α-cristobalite SiO2(101) slab with 4.9 single Si–OH groups per square nanometer of surface, reaction O-H* + WCl6 → O-WCl5* + HCl (first ligand exchange), 1.63 nm² cell
functional: r²SCAN+rVV10
length of the new W-O bond in the product: 1.85 Å